| Compound | Case | Theory | Remark | Mean length of the bonds involved in the stretch [Å] |
|---|---|---|---|---|
| amorphous SiO2 with 4.1 OH/nm² | band of the O-H stretch of hydrogen-bonded OH bonded to Si (the higher in wavenumber of 2 such; one mode per cell) at the reacting site before the step O-H* + O-MoCl4* → (O)2MoCl3* + HCl (earlier: MoCl5 binds at O-H and loses Cl as HCl), A_cell = 1.5 nm² | rev-vdW-DF2 | one small patch, and a learned potential made the glass | 0.980 |